Calculated properties

With harmonic transition-state theory on RPBE//rev-vdW-DF2, we obtain for the reaction Ru(acac)2(CO)2* → Ru(CH3C(O)CHC(CH2)O)(acac)(CO)2* + H* on Ru(10-11) (acac: acetylacetonate) (remark: close to its periodic image, so may depend on the cell's size) a decadic logarithm of the forward rate coefficient in s⁻¹ at 200 °C of 11.6, a decadic logarithm of the forward rate coefficient in s⁻¹ at 300 °C of 11.8, a decadic logarithm of the forward rate coefficient in s⁻¹ at 400 °C of 11.9, a log10 of the reverse rate constant in s⁻¹ at 300 °C, per site at unit coverages of -1.8 and a common logarithm of the reaction probability per molecule striking the surface from the gas at 300 °C of -7.3.
With ωB97M-V//r2SCAN+rVV10, we obtain for the ligand transfer F* + SiFCl3 → Cl* + SiF2Cl2, which hands Cl to a top Zr atom (originally bonded to 6 F) on β-phase ZrF$_4$(100) (1.54 nm² surface cell) (remark: not checked against measurements; the product has a lower form) an E$_{rxn}$, isolated reactants to isolated products of 0.07 eV and an E$_{des}$ of the gaseous product of 0.71 eV.
Calculations on a Ga atom (bonded to 4 O; 3.80 Å from the defect) at interstitial H (charge -1; as H on metal; nearest metals Zn at 1.6 Å, Zn at 2.0 Å, Zn at 3.2 Å, Ga at 3.2 Å and Zn at 3.5 Å) in amorphous Ga-Zn oxide (Ga:Zn = 1:1) with HSE06 on r2SCAN geometries (remark: such values missed their lab check; a learned potential made the glass; usually not the lowest form at this charge) yield a C_Q (e²qQ/h) of ⁷¹Ga of -11.8 MHz.
Calculations on the (B$_\text{Mg}$ + F$_\text{O}$) complex in MgO (charge +2, Cs symmetry, local vibrational mode: the highest of 4) with r²SCAN (remark: its lab check passed, but had no case like this) yield a harmonic vibrational frequency shift on substituting ¹⁰B for the defect's ¹¹B of 42.6 cm^-1 and a Δω$_{harm}$ (¹⁶O → ¹⁸O at an O site 1.40 Å from the defect B) of -9.3 cm^-1.